Computed values

At the MACE-MPA-0 (machine-learned potential) level, Al₈C₄SO₃ in R3m, no. 160 (remark: doubtful: it relaxed to a cell whose proportions differ from the given one's by over 8%) shows an enthalpy of formation of -1.01 eV atom⁻¹.
At the PET-OMAD-S (machine-learned potential) level, Bi₄Sb₃As in R3m, no. 160 shows an enthalpy of formation of 0.00 eV atom⁻¹.
At the DFT (PBE) level, TiGeSi in F222 (remark: doubtful: it includes the strain energy of another functional's geometry) shows an enthalpy of formation of -0.44 eV atom⁻¹.
According to MACE-MPA-0 (machine-learned potential), GeBiSbTe4 in R3m (remark: doubtful: it includes the strain energy of another functional's geometry) has an enthalpy of formation of -0.18 eV atom⁻¹.
According to WC, Si₃CGe₂ in P3m1, no. 156 (remark: doubtful: it includes the strain energy of another functional's geometry) has an enthalpy of formation of 0.35 eV atom⁻¹.
At the DFT-LDA level, WMoSe₄ in C2/m, no. 12 shows an enthalpy of formation of -0.61 eV atom⁻¹.
When MgO (Fm-3m) is measured, the formation enthalpy is -601.2 kJ/mol (from enthalpy of combustion of the metal). According to DFT (PBE), MgO in Fm-3m (remark: doubtful: it includes the strain energy of another functional's geometry) has an enthalpy of formation of -2.68 eV atom⁻¹.
According to MACE-MPA-0 (machine-learned potential), Sr4As2O in I4/mmm has an enthalpy of formation of -1.65 eV atom⁻¹.
According to revPBE, HfZrGe2O8 in I-4m2 (remark: doubtful: it includes the strain energy of another functional's geometry) has an enthalpy of formation of -2.34 eV atom⁻¹.
According to DFT (PBEsol), Rh₃Si₂ in P3̄m1, no. 164 has an enthalpy of formation of -0.82 eV atom⁻¹.
At the optB88-vdW level, Ba₂N₂C₂S₂ICl in Pm, no. 6 shows an enthalpy of formation of -1.21 eV atom⁻¹.
At the DFT (PBE) level, HfTa2O6 in P-3m1 (remark: doubtful: it includes the strain energy of another functional's geometry) shows an enthalpy of formation of -2.76 eV atom⁻¹.
At the MACE-MPA-0 (machine-learned potential) level, RhIrO₄ in Pmn2₁, no. 31 shows an enthalpy of formation of -0.95 eV atom⁻¹.
According to rev-vdW-DF2, Ge₄SSe₃ in Pmc2₁, no. 26 has an enthalpy of formation of -0.28 eV atom⁻¹.
When SnO (P4/nmm) is measured, the formation enthalpy is -280.7 kJ/mol (298 K). According to PBE+D3(BJ), α-tin monoxide in P4/nmm, no. 129 has an enthalpy of formation of -1.34 eV atom⁻¹.
According to PET-OMat-S (machine-learned potential), Rb₂Sn₄Cl₅Br₅ in Cm, no. 8 has an enthalpy of formation of -1.32 eV atom⁻¹.
At the vdW-DF-cx level, SnGeO₄ in P2₁/c, no. 14 shows an enthalpy of formation of -1.69 eV atom⁻¹.
At the PBE+D3 level, SnGe₃O₈ in C2, no. 5 (remark: doubtful: it includes the strain energy of another functional's geometry) shows an enthalpy of formation of -1.52 eV atom⁻¹.
Experiment gives SnO2 (rutile, P42/mnm) a formation enthalpy of -138.8 kcal/mol. At the DFT (PBE) level, tin dioxide in I4/m, no. 87 shows an enthalpy of formation of -1.58 eV atom⁻¹.
Experimentally, SiO2 (phase not stated) has a formation enthalpy of -910.7 kJ/mol (298 K). At the r2SCAN meta-GGA level, silica in Pna2₁, no. 33 (remark: doubtful: it includes the strain energy of another functional's geometry) shows an enthalpy of formation of -3.01 eV atom⁻¹.
At the PBE+SOC level, SnPbSi6 in R3m (remark: doubtful: it includes the strain energy of another functional's geometry) shows an enthalpy of formation of 0.25 eV atom⁻¹.
At the DFT (PBEsol) level, AlIn₃PAs₃ in Pm, no. 6 shows an enthalpy of formation of -0.24 eV atom⁻¹.
According to DFT-LDA, an isolated sheet of Sc₂SeTe₂ in R3̄m, no. 166 (1 layer) (remark: doubtful: it includes the strain energy of another functional's geometry) has an enthalpy of formation of -1.35 eV atom⁻¹.
Experimentally, HgS (F-43m) has a formation enthalpy of -53.6 kJ/mol (metacinnabar, 298.15 K). According to DFT-LDA, β-mercury sulfide in F4̄3m, no. 216 (remark: doubtful: it includes the strain energy of another functional's geometry) has an enthalpy of formation of -0.23 eV atom⁻¹.
According to optB86b-vdW, NbWSe3Te in P3m1 (remark: doubtful: it includes the strain energy of another functional's geometry) has an enthalpy of formation of -0.55 eV atom⁻¹.
According to PBE+D3, Cs₂Mg₂Br₃I₃ in Pm, no. 6 (remark: doubtful: it includes the strain energy of another functional's geometry) has an enthalpy of formation of -1.73 eV atom⁻¹.
According to DFT (PBEsol), LiGaSSe in Pmn2₁, no. 31 has an enthalpy of formation of -0.85 eV atom⁻¹.
At the DFT-LDA level, cesium bismuth molybdate in P3̄m1, no. 164 shows an enthalpy of formation of -2.20 eV atom⁻¹.
According to DFT (PBEsol), AlGa2P3O12 in C2 (remark: doubtful: it includes the strain energy of another functional's geometry) has an enthalpy of formation of -2.26 eV atom⁻¹.
According to MACE-MPA-0+D3(BJ) (machine-learned potential), As₄S₃Se₃ in Cm, no. 8 has an enthalpy of formation of -0.16 eV atom⁻¹.
In the lab, Bi2Te3 (R-3m) shows a formation enthalpy of -77.4 kJ/mol, or -0.16 eV/atom (298 K). According to PBE+D3, Bi2Te3 in R-3m (remark: doubtful: it includes the strain energy of another functional's geometry) has an enthalpy of formation of -0.24 eV atom⁻¹.
According to DFT (PBEsol), ScInN2 in Pmmn has an enthalpy of formation of -0.94 eV atom⁻¹.